Computed values

Calculations on MgO₅Sn₂ (space group C2/c, No. 15) with hybrid DFT (HSE06) yield a magnetization M of 0.0 μB/atom.